Calculated properties

MoOF3(ads) → MoOF2(ads) + F(ads) on the Mo(110) surface
functional: rev-vdW-DF2
molybdenum-fluorine distance in the activated complex (bond being broken): 2.38 Å
ν‡ (magnitude of the imaginary frequency, fixed slab): 72 cm^-1
net QTAIM charge on the adsorbate in the transition state: -1.80 e
ZPE correction to Ea,fwd: -0.02 eV